PET-OMAD-S (machine-learned potential) gives AgCuN (P63/mmc) (relaxed from P63mc) a formation energy of 0.8 eV per atom.
DFT-PBE predicts that Ta2Nb5VN8 (P3m1) has a formation energy of -0.8 eV per atom.
LAK gives HfMoS5 (I4mm) (remark: doubtful: it includes the strain energy of another functional's geometry) a formation energy of -0.6 eV per atom.
DFT-PBE gives Hf2Ti2NbN5 (R3m) a formation energy of -1.6 eV per atom.
DFT (LDA) gives Be2PI (P3m1) a formation energy of -0.2 eV per atom.
SevenNet-0 (machine-learned potential) gives Ruddlesden-Popper Ba3Zr2S7 (I4/mmm) a formation energy of -1.9 eV per atom.
DFT-PBEsol gives NaLiTiMoO6 (R3) a formation energy of -2.4 eV per atom.
PET-MAD-S 1.6 (machine-learned potential) predicts that InGa4P2Bi3 (R3m) has a formation energy of -0.1 eV per atom.